The point defect Ga_Cd in tetragonal Br5CdCs3 (space group No. 140) (1 in 4) was studied in WC, where its energy of substitution equals 0.92 eV. orthorhombic Br5Fr4Rb(100) (space group No. 71) (10.2 Å film) was studied in hybrid DFT (HSE06), where its mean nearest-neighbour (NN) spacing equals 3.527 Å, its z_max − z_min of the slab's atomic positions equals 7.744 Å and its smallest interatomic separation equals 3.334 Å. tetragonal K2LaN4Re(100) (space group No. 82) (15.2 Å film) was studied in DFT (LDA), where its calculated minimum direct band gap equals 1.881 eV. tetragonal Pd2Sn2Y(100) (space group No. 129) (8.8 Å film) was studied in hybrid DFT (HSE06) (remark: doubtful: it includes the strain energy of another functional's geometry), where its surface energy σ equals 0.92 J/m2.